With optB88-vdW//r2SCAN+rVV10, we obtain for the reaction O-H* + Mo(MeCp)(CO)2(NO) → O-Mo(CO)2(NO)* + MeCpH (Mo(MeCp)(CO)2(NO) = dicarbonyl(methylcyclopentadienyl)(nitrosyl)molybdenum) at a full inhibitor layer of bis(dimethylamino)dimethylsilane (bound by SiMe2(NMe2)2 + H* → SiC4H12N* + C2H7N; 1.8 per nm²) on a-Al$_2$O$_3$ (7.2 OH/nm²) (in-plane cell area 1.11 nm²) (remark: not checked against measurements; an unconfirmed saddle; one patch of a glass that a learned potential made; the slab has a lower form) a ΔE$_{TS}$ (vs. separated reactants) of 1.40 eV, a transition-state energy relative to the adsorbed state of 2.24 eV and an inhibitor-induced shift in transition-state energy (inhibited minus uninhibited surface, each at its best site) of 1.40 eV.